| crystal | system | theory | remark | result |
|---|---|---|---|---|
| fluorinated (1̄11) face of monoclinic-phase HfO₂ carrying 18.3 fluorine atoms per square nanometer | surface F atom (bonded to Hf, and to Hf of the adsorbate; 0.3 Å below the adsorbate-free surface's top heavy atom) beside intact adsorbed Hf(NMe2)4, coverage 0.76 per nm² | r2SCAN ΔSCF on r2SCAN+rVV10 geometries | its lab check passed, but had no case like this; the surface is metastable, as it has a lower form; a bond of the surface opens | F 1s core ionization energy (relative to the vacuum level of the surface with no adsorbate, calibrated using one experimental peak) 692.42 eV |
| amorphous SiO2 with 4.1 Si-CH3 per nm² | F atom (bonded to Hf; F-Hf 1.90 Å; one of 2 alike) of intact adsorbed HfF4, coverage 0.69 per nm² | r2SCAN ΔSCF on r2SCAN+rVV10 geometries | its lab check passed, but had no case like this; one small patch, and a learned potential made the glass | F 1s core ionization energy (relative to the vacuum level of the surface with no adsorbate, calibrated using one experimental peak) 689.80 eV |
| hydroxyl-covered (0001) face of alpha-Al₂O₃ bearing 15.3 bridged OH groups per square nanometre | F atom (bonded to P; accepting 2 H bonds from O; one of 4 alike) of intact adsorbed PF5, coverage 0.73 per nm² | r2SCAN ΔSCF on r2SCAN+rVV10 geometries | its lab check passed, but had no case like this; at best metastable, as a reacted form is lower; a bond of the surface opens | F 1s core ionization energy (relative to the vacuum level of the surface with no adsorbate, calibrated using one experimental peak) 690.89 eV |
| unpassivated silicon (100) in the p(2×2) tilted-dimer structure | F atom (bonded to Ta, and to Si of the surface) of intact adsorbed TaF5, coverage 0.85 per nm² | HSE06 ΔSCF on r2SCAN+rVV10 geometries | its lab check passed, but had no case like this; partly dissociated, with a bond stretched by over 18% | F 1s core ionization energy (relative to the vacuum level of the surface with no adsorbate, calibrated using one experimental peak) 691.18 eV |
| bare RuAl(110) surface | F atom (bonded to Ti, and to Ru of the surface) of intact adsorbed TiF4, coverage 1.00 per nm² | PBEsol ΔSCF on r2SCAN+rVV10 geometries | its lab check passed, but had no case like this | F 1s core-level binding energy relative to E_F (calibrated against one experimental peak) 684.06 eV |